First-principles data

| compound | symmetry | method | remark | total magnetic moment per atom [μB per atom] |
|---|---|---|---|---|
| BeC4N2Si5 | P-4m2 | DFT-r2SCAN | - | 0.00 |
| S7Sc3Tb2 | C2/m | DFT-r2SCAN | 4f moments left out | 0.00 |
| BS (boron monosulfide) | C2/m | optB86b-vdW | - | 0.00 |
| Al2Be2O5 | Pna2_1 | DFT-r2SCAN | - | 0.00 |
| ordered LiMg0.5Hg0.5 | Fm-3m | DFT-r2SCAN | - | 0.00 |
| Al2AsGa4Sb5 | P3m1 | r²SCAN+rVV10 | - | 0.00 |
| AlO6TeY | P312 | DFT-r2SCAN | - | 0.00 |
| F9Li5Mg2O2Sr2 | P2_1/m | DFT-r2SCAN | - | 0.00 |
| AlSc2Si2 | Immm | DFT-r2SCAN | - | 0.00 |
| In2N4SiZn | Pc | DFT-r2SCAN | - | 0.00 |
| CrMoS2Se2 | P-6m2 | r²SCAN+rVV10 | - | 0.00 |
| Ca3LaRh4 | R-3m | MS2 | - | 0.00 |
| Sr2Ti2O5 | P4/mmm | r²SCAN+U | the magnetic order is undecided | 0.04 |
| Hf2TeSe3 | Pm | DFT-r2SCAN | - | 0.00 |
| Ag2CdGeS4 | Pna2_1 | DFT-r2SCAN | - | 0.00 |
| AgAlMg2S4 | Cmmm | r²SCAN+rVV10 | - | 0.00 |